WBe$_3$N$_4$ (I$\bar{4}$2m, no. 121) by HSE06 with spin-orbit coupling where it matters, at 300 K → valence-band DOS effective mass m$_d$* from HSE06 1.66 m0
HfTaIr6 (Fm-3m) by r²SCAN → bulk modulus 326 GPa
Mn$_3$Ti$_2$Ge (P6$_3$/mmc, no. 194) by r²SCAN → average volume per atom 14.2 Å³/atom
BiIn$_2$P (I$\bar{4}$2d, no. 122) by r2SCAN+rVV10 → average volume per atom 31.0 Å³/atom